Calculated properties

[PBEsol on HSE06 geometries] orthorhombic HfO2 (hafnium(IV) oxide) in Pca21, tungsten on the hafnium site (W_Hf), charge +1, spin 1/2, about C1 symmetry, nucleus: Hf with 7 O at 2.02 to 2.24 Å, 3.39 Å from the atom with the most spin (remark: hardly checked against measurements for such a metal; the electron may be partly the host's own; the isotropic part lacks core polarization): isotropic ¹⁷⁷Hf hyperfine coupling a = 16.0 MHz, axial ¹⁷⁷Hf hyperfine coupling b (A∥ = a + 2b) = 0.69 MHz
[DD-PBE0 on HSE06 geometries] zircon-type hafnium(IV) silicate, complex formed by fluorine on the oxygen site and boron on the silicon site (F_O–B_Si), charge +1, spin 1/2, about Cs symmetry, nucleus: Hf with 8 O at 2.10 to 2.31 Å, 4.01 Å from the atom with the most spin (remark: the isotropic part lacks core polarization): isotropic ¹⁷⁷Hf hyperfine coupling a = -7.30 MHz, axial ¹⁷⁷Hf hyperfine coupling b (A∥ = a + 2b) = 0.71 MHz
[DD-PBE0 on HSE06 geometries] corundum (aluminum(III) oxide), complex formed by yttrium on the aluminum site and hafnium on the aluminum site (Y_Al–Hf_Al), charge 0, spin 1/2, about C3 symmetry, nucleus: Hf with 6 O at 2.04 to 2.14 Å, part of the defect and with the most spin (remark: hardly checked against measurements for such a metal; the orbital term is left out, and may be large; the isotropic part lacks core polarization): isotropic ¹⁷⁷Hf hyperfine coupling a = 25.0 MHz, axial ¹⁷⁷Hf hyperfine coupling b (A∥ = a + 2b) = 7.77 MHz
[DD-PBE0 on HSE06 geometries] ordered Hf0.5Zr0.5O2 in Pc, complex formed by tungsten on the hafnium site and lanthanum on the zirconium site (W_Hf–La_Zr), polar orthorhombic phase, Hf and Zr in alternate (001) planes, charge -1, spin 1, about C1 symmetry, nucleus: Hf with 7 O at 2.02 to 2.26 Å, 3.47 Å from the atom with the most spin (remark: hardly checked against measurements for such a metal; the isotropic part lacks core polarization): isotropic ¹⁷⁷Hf hyperfine coupling a = 5.63 MHz, axial ¹⁷⁷Hf hyperfine coupling b (A∥ = a + 2b) = 0.26 MHz